Computed values

Calculations on MnTaO4 (C2/m) with r2SCAN+U yield an average spin moment m_s per Mn site including the moments it induces of 4 Bohr magnetons.